Calculated properties

## ZnMgO2 (P4/mmm)
r²SCAN results
alloy formation enthalpy from the Fm-3m parent compounds ZnO and MgO: -3.278 meV per atom